Crystal; System; Functional; Remark; log10 of the reactive sticking coefficient at 300 °C, neglecting site blocking by the layer
the reaction Ir(CH2CHCH2)(CO)3* → Ir(CH2CHCH)(CO)3* + H* on Ir(111) precovered with 5.6 CO per nm²; 1.61 nm² cell; harmonic transition-state theory on RPBE//rev-vdW-DF2; "the barrier may be far too high, as the path may not begin at the reactant's lowest pose; may be too fast, as any rise to the separated fragments isn't counted"; -12.7